Formula	Space group	Method	Result
orthorhombic Y3IrAg2	Cmmm	r²SCAN	Y 4d PDOS at EF (states/eV/Y atom) 0.72; Ir 5d PDOS at EF (states/eV/Ir atom) 0.36; Ag 4d PDOS at EF (states/eV/Ag atom) 0.067
triclinic La2S6O21	P-1	r²SCAN	elastic constant C45 -4.0 GPa; elastic constant C46 -4.7 GPa; elastic constant C56 3.0 GPa